## monoclinic AuInNiSn [C2/m], (0 1 0) facet, 10.3 Å thin film
r²SCAN+rVV10 results
density of states within about 0.2 eV of the Fermi level: 0.474 states/eV per atom

## trigonal B6HfZr2 [P-31m]
r²SCAN+SOC results
density of states within about 0.4 eV of the Fermi level: 0.094 states/eV per atom

## CrRu5 [Cm]
HSE06 hybrid DFT results
calculated band gap: 0.00 eV

## tetragonal Au2BaInZn [I-4m2], (1 0 0) facet, 6.7 Å thin film
DFT (PBEsol) results
calculated band gap: 0.00 eV